Computed values

We ran r²SCAN on BaPdSn₂ (R3̄m) and found that its intrinsic resistivity at 300 K is 23.7 μΩ cm.
When YTa₂Ga₄ (I4/mmm) is calculated with PBEsol, the intrinsic resistivity at 300 K is 30.2 μΩ cm.
When YPtAg (Cmcm) is calculated with PBEsol, the intrinsic resistivity at 300 K is 14.6 μΩ cm.
When PdPtSi₂ (Pmc2₁) (constrained to the CoPtSi₂ lattice) is calculated with r²SCAN, the intrinsic resistivity at 300 K is 14.0 μΩ cm.
We ran PBEsol on Hf₂Nb₂N₃ (Imm2) and found that its intrinsic resistivity at 300 K is 38.1 μΩ cm.
We ran r²SCAN on Zr₂AuAg (P4mm) and found that its intrinsic resistivity at 300 K is 16.7 μΩ cm.
We ran PBEsol on MoRhPt (I4mm) and found that its intrinsic resistivity at 300 K is 10.1 μΩ cm.
We ran PBEsol on Au₄SnIn (Cmmm) and found that its intrinsic resistivity at 300 K is 12.7 μΩ cm.
When YPdAlSi₂ (I4̄m2) is calculated with r²SCAN, the intrinsic resistivity at 300 K is 43.7 μΩ cm.
We ran r²SCAN on Ti₂InC (P6₃/mmc) (biaxially strained by +1.2% in the (101̄0) plane) and found that its intrinsic resistivity at 300 K is 12.7 μΩ cm. Measurements on unstrained Ti2InC (P63/mmc) find a resistivity of 20 μΩ cm (300 K).
When MoP (P6̄m2) (biaxially strained by -1% in the (112̄0) plane) is calculated with r²SCAN, the intrinsic resistivity at 300 K is 10.7 μΩ cm.